Simulation summary

amorphous mixed oxide of indium, gallium and zinc in the atomic proportions 5:1:6, melt-quench model no. 4, without defects
functional: LAK ΔSCF on r2SCAN geometries
remark: such values missed their lab check; a learned potential made the glass
avg. O 1s − In 3d BE separation shift (sample minus In2O3 crystal): -0.06 eV
change in mean [BE(O 1s) − BE(Ga 2p)] vs. crystalline β-Ga2O3: -0.50 eV
avg. O 1s − Zn 2p BE separation shift (sample minus ZnO crystal): -0.50 eV

amorphous Al2O3 with 7.2 OH per nm², W(CO)6 adsorbed on a full inhibitor layer of aniline (bound by aniline + OH* → C6H6N* + H2O; 4.5 per nm²), less one molecule per cell,, 1.11 nm² cell
functional: transition-state theory on optB88-vdW//r2SCAN+rVV10
remark: not checked against measurements; one patch of a glass that a learned potential made; the slab has a lower form; with estimated vibrations
activation energy of non-dissociative desorption at 250 °C (Arrhenius): 0.52 eV
log10[k_des,mol (s⁻¹)] at 150 °C: 10.4
log10[k_des,mol (s⁻¹)] at 250 °C: 11.6
log10[k_des,mol (s⁻¹)] at 350 °C: 12.4

gas-phase dissociation Ru(CO)4(thf) → Ru(CO)4 + THF, thf: tetrahydrofuran
functional: B2GP-PLYP-D3(BJ)//ωB97X-D3(BJ)
remark: not checked against measurements
0 K bond dissociation energy: 0.71 eV

a-SiO2 (4.1 OH/nm²), bis(ethylcyclopentadienyl)ruthenium adsorbed on a full inhibitor layer of HCOOH (bound by HCOOH + OH* → CHO2* + H2O; 4.1 per nm²), 1.45 nm² supercell
functional: transition-state theory on HSE06-D3(BJ)//r2SCAN+rVV10
remark: not checked against measurements; one patch of a glass that a learned potential made; the slab has a lower form; with estimated vibrations
activation energy of non-dissociative desorption at 250 °C (Arrhenius): 0.77 eV
log10[k_des,mol (s⁻¹)] at 150 °C: 9.0
log10[k_des,mol (s⁻¹)] at 250 °C: 10.8
log10[k_des,mol (s⁻¹)] at 350 °C: 12.0

CuAu-type In0.5Ga0.5As, indium vacancy, chemically ordered alloy, most stable configuration at every charge state
functional: HSE06 hybrid DFT
remark: not checked against measurements
ΔE^f (q = -2, E_F = E_v, hydrostatic, ΔV/V_0 = -1.5%): -170 meV
ΔE^f (q = -2, E_F = E_v, hydrostatic, ΔV/V_0 = +1.5%): 147 meV
formation energy at -2% (001) biaxial strain relative to the unstrained crystal, charge state -2, Fermi level at the valence band maximum: -557 meV
formation energy at -1% strain under uniaxial stress along [100] (tetragonal axes) relative to the unstrained crystal, charge state -2, energetically most favourable orientation, Fermi level at the valence band maximum: -248 meV
formation energy at +1% strain under uniaxial stress along [100] (tetragonal axes) relative to the unstrained crystal, charge state -2, energetically most favourable orientation, Fermi level at the valence band maximum: 4 meV

molybdenum interstitial in amorphous Si4O5N2, q = +3, E_F = E_g/2 above the VBM, average of the lowest-energy sites of all cells
functional: DD-PBE0 on r2SCAN geometries
remark: not checked against measurements; a learned potential made the glass
E_sol vs. isolated Mo atom: 1.12 eV

C solute at the Σ9 (221)[1-10] STGB in fcc Rh, interstitial segregant, 4.62 atoms/nm² of boundary
functional: r2SCAN + Landauer transport
remark: this method missed its lab check on pure metals' clean boundaries; may not be converged
impurity-induced excess boundary resistance (resistance × area): 0.126 fΩ m²
Sharvin-corrected specific resistance: 0.531 fΩ m²
mean electron reflection probability: 54.5 %
area-normalized Landauer conductance: 1.027 ×10¹⁵ S/m²

Ni3N (space group P6322), r2SCAN structure
functional: LAK + Boltzmann transport with a constant mean free path
remark: the same calculation in r2SCAN missed its lab check; so anisotropic that a polycrystal's value can lie far from the mean
ordinary low-field Hall coefficient R_H for B ∥ a at 295 K (negative for electrons): 2.70 ×10⁻¹⁰ m³/C
low-field ordinary R_H (295 K, H ∥ c): 5.57 ×10⁻¹⁰ m³/C
low-field ordinary Hall constant at 295 K, averaged over field directions (positive if hole-like): 3.66 ×10⁻¹⁰ m³/C